Computed values

Within DFT (PBEsol), PZT 50/50 (Pb$_2$ZrTiO$_6$) (space group R3m) (remark: doubtful: it includes the strain energy of another functional's geometry) is found to have a ΔE (vs. Amm2 phase) of -5.19 meV per atom.

rhombohedral BTO (space group R3m) was studied in DFT-LDA (remark: doubtful: it includes the strain energy of another functional's geometry), where its ΔE (vs. Amm2 phase) equals -0.65 meV per atom.

Ba$_2$O$_6$SnTi (space group P4mm) was studied in SevenNet-0 (machine-learned potential), where its ΔE (vs. Amm2 phase) equals -1.83 meV per atom.

Within rev-vdW-DF2, Pb$_2$SSe (space group P4/mmm) is found to have a ΔE (vs. Amm2 phase) of -38.33 meV per atom.

Within r2SCAN meta-GGA, nickel monoaluminide (NiAl) (space group Amm2) (initial symmetry Pm) (remark: doubtful: it includes the strain energy of another functional's geometry) is found to have a ΔE (vs. Amm2 phase) of 0.31 meV per atom.

Within DFT (PBEsol), BaO$_6$SrZr$_2$ (space group P4/mmm) is found to have a ΔE (vs. Amm2 phase) of 0.34 meV per atom.

Within DFT (PBEsol), Ba2BiTaO6 (space group C2/m) is found to have a ΔE (vs. Amm2 phase) of -124.7 meV per atom.

Within DFT (PBE), PZO (PbZrO$_3$) (space group Pnma) is found to have a ΔE (vs. Amm2 phase) of 1.79 meV per atom.